DFT results

Crystal; Space group; Theory; Mean atomic volume [Å3/atom]
orthorhombic MoSiB₄; Immm; BEEF-vdW; 9